{"compound": "rhombohedral Sc5Hf3N8", "space_group": "R-3m, #166", "method": "r²SCAN", "elongation of the equilibrium crystal habit": 1, "ECS flatness": 1, "percentage of total facet area from the dominant form in the equilibrium morphology [%]": 100, "surface energy weighted by Wulff facet area fractions [J/m^2]": 1.56, "5 nm particle formation energy [eV per atom]": -1.987, "equilibrium crystal shape (ECS) sphericity Ψ": 0.81}